DFT results

compound  space group  functional  result  experimental value
Li2AgScI6 (lithium silver scandium iodide)  #146  hybrid DFT (HSE06)  calculated smallest direct band-gap energy E_g,dir 3.11 eV; calculated SOC-corrected band gap 2.94 eV; calculated min. direct gap (incl. SOC) 3.03 eV  -
YNbRh2Sb2  Pmn21  DFT (r2SCAN)  calculated smallest direct band-gap energy E_g,dir 1.11 eV; calculated SOC-corrected band gap 0.72 eV  -
BaGdAuTe3 (barium gadolinium gold telluride)  #63  hybrid DFT (HSE06)  calculated smallest direct band-gap energy E_g,dir 1.43 eV; calculated SOC-corrected band gap 0.97 eV  -
N2H9AsO4  #14  hybrid DFT (HSE06)  calculated smallest direct band-gap energy E_g,dir 6.10 eV; calculated SOC-corrected band gap 6.10 eV  -
C5H6LiN3O3  #14  hybrid DFT (HSE06)  calculated smallest direct band-gap energy E_g,dir 3.74 eV; calculated SOC-corrected band gap 3.61 eV  -
Rb3CaMg2F9 (rubidium calcium magnesium fluoride)  #164  hybrid DFT (HSE06)  calculated smallest direct band-gap energy E_g,dir 9.43 eV; calculated SOC-corrected band gap 9.34 eV  -
C11H9N5O6  #2  hybrid DFT (HSE06)  calculated smallest direct band-gap energy E_g,dir 2.73 eV; calculated SOC-corrected band gap 2.71 eV  -
antimony triselenide  #43  GW (G0W0 from HSE06)  calculated smallest direct band-gap energy E_g,dir 0.62 eV; QP weight at the VBM 0.76; renormalisation factor Z at the conduction-band minimum 0.77; calculated SOC-corrected band gap 0.49 eV; calculated min. direct gap (incl. SOC) 0.49 eV  Sb2Se3 (orthorhombic, Pnma): smallest direct gap 1.17 eV (298 K), band gap 1.2 eV